Calculations on a near-interface Si dangling-bond defect backed by one Si and two O in SiO2 on Si(111) (1.4 Å deep in amorphous SiO2 measured from interface 1, Fermi level at the VBM of Si, H2 molecules as reservoir) with HSE06 (remark: one site in one model; not checked against measurements) yield a formation energy from the H-passivated site (charge +1) of 0.91 eV, a formation energy from the H-passivated site (charge 0) of 1.55 eV and a formation energy from the H-passivated site (charge -1) of 3.19 eV.